La4CoNi3O10 in P-1
functional: DFT (r2SCAN)
remark: doubtful: the cells may be in different spin or electronic states, so their differences needn't come from the stated change
energy of mixing ΔE_mix (reference states: La2Ni2O5 and La2Co2O5, both in space group C2/c): 1.052 meV atom⁻¹